Calculated properties

| compound | space group | case | experiment | theory | result |
|---|---|---|---|---|---|
| B2 TiRu | #221 | - | a = 3.06 Å (CsCl type) | DFT (r2SCAN) | calculated density 8.542 g/cm3; average nearest-neighbor distance ⟨dNN⟩ 2.659 Å; length of lattice vector a 3.071 Å; Ti-site bond length averaged over the 8 nearest neighbours 2.659 Å |
| monoclinic InCu2SnBi | #12 | constrained to the InAu2SnBi lattice | - | hybrid DFT (HSE06) | density of states within about 0.2 eV of the Fermi energy 0.346 states/eV per atom |